Computed values

Compound & Symmetry & System & Method & Remark & Electron effective mass [mₑ] & experiment \\
\hline
CSi & P3m1, No. 156 & (11-20) plane strained biaxially by -1% & LDA & - & 0.35 & unstrained CSi (α, wurtzite, P63mc): electron mass 0.6 m_e \\
MgSeSnTe & P6_3mc, No. 186 & - & vdW-DF & - & 0.34 & - \\
cubic CaSiO3 perovskite & Pm-3m & -2.25% biaxial strain in the (001) plane & HSE06 & - & 0.39 & - \\
Cs4RbKP2 & P-6m2 & - & r2SCAN & - & 0.21 & - \\
C4H4TlI3N2 & P-1, No. 2 & uniaxial strain ∥ [010]: -1.5% & r²SCAN+D3(BJ) & doubtful & 1.76 & - \\
Au2PRbSe4 & I222, No. 23 & (001) plane strained biaxially by +0.75% & PBEsol & - & 0.70 & - \\
MgV2S4 & Pnnm & on the lattice of MgNb2S4 & r2SCAN & doubtful: the gap is so narrow that the bands may be inverted & 0.86 & - \\
C2H4O2SSe & Pc, No. 7 & uniaxial strain ∥ [010]: -3% & rVV10 & - & 1.05 & - \\